Calculated properties

DFT-r2SCAN predicts that a (110)-oriented surface of B4 Mn2 V1 [Immm, orthorhombic] has a work function of 4.72 eV.